Compound, Symmetry, Method, "Speed of sound (longitudinal, polycrystalline) [km/s]", Shear sound speed (polycrystalline) [km/s], Elastic-constant Debye temperature TD [K], experimental value
KRb3H4, Pm-3m, DFT (PBE), 3.337, 2.033, 223.3, -
In2Ga4As3N3, Cm, PET-OMat-S (machine-learned potential), 4.882, 2.675, 335.3, -
Al2InB3Sb5As, P1, PET-OMat-S (machine-learned potential), 4.599, 2.645, 303.6, -
cubic BSb, -, DFT-LDA, 6.089, 3.847, 485.9, -
In2Al2As2PSb, Amm2, DFT (PBEsol), 4.673, 2.560, 286.0, -
Rb2PtI6, Fm-3m, BLYP, 2.047, 1.035, 98.07, -
In5GaAs2P4, P1, PET-OMat-S (machine-learned potential), 4.518, 2.548, 283.3, -
rock-salt SnS, Fm-3m, DFT-LDA, 4.570, 2.507, 292.3, "SnS (Pnma): longitudinal speed of sound = 3715 m/s (ultrasonic pulse echo), transverse speed of sound = 1701 m/s (ultrasonic pulse echo), Debye temperature = 190 K (effective lattice temperature seen by Sn, high-temperature region, 119Sn Mössbauer recoil-free fraction)"
InN, F-43m, PET-MAD-S 1.6 (machine-learned potential), 5.526, 2.785, 372.1, "InN (P63mc): Debye temperature = 660 K (calorimetric, fit over narrow temperature range, heat capacity Debye fit)"
zinc-blende AlP, F-43m, CHGNet 0.3.0 (machine-learned potential), 6.715, 1.795, 221.2, Debye temperature = 687 K (300 K)
In3AlGa2P3As3, P31m, DFT (PBE), 4.680, 2.655, 300.6, -
MnZn3S4, Pm-3m, DFT-LDA, 5.724, 3.183, 425.9, -